Calculations on the Mg-vacancy pair (Mg$_{Al}$–v$_{N}$) in 2H-aluminum nitride (charge +1, spin 1/2, about Cs symmetry, nucleus: Al with 3 N at 1.82 to 1.83 Å, 3.6 Å from the atom with the most spin) with HSE06 (remark: the isotropic part lacks core polarization) yield an isotropic hyperfine parameter a for ²⁷Al of -7.35 MHz and a ²⁷Al anisotropic hyperfine constant b (A∥ = a + 2b) of 4.15 MHz.
Calculations on Hf on Al's site next to Zn on Al's site in α-Al2O3 (R-3c) (charge -1, spin 1/2, about C1 symmetry, nucleus: Al with 6 O at 1.81 to 2.00 Å, 3.27 Å from the atom with the most spin) with PBEsol on HSE06 geometries (remark: the isotropic part lacks core polarization) yield an isotropic hyperfine parameter a for ²⁷Al of 3.31 MHz and a ²⁷Al anisotropic hyperfine constant b (A∥ = a + 2b) of 0.58 MHz.